According to RPA@r²SCAN, GeSe (space group P6<sub>3</sub>/mmc) (at 2 GPa) has an enthalpy relative to the rocksalt structure of 84.16 meV/atom.